Calculated properties

Within optB86b-vdW, a neutral native Hf interstitial (Hf_i) in HfRe3S4Te4 [R3m] (24-atom cell, chemical potentials of the pure elements) (remark: doubtful: it includes the strain energy of another functional's geometry) is found to have a formation energy of 0.17 eV.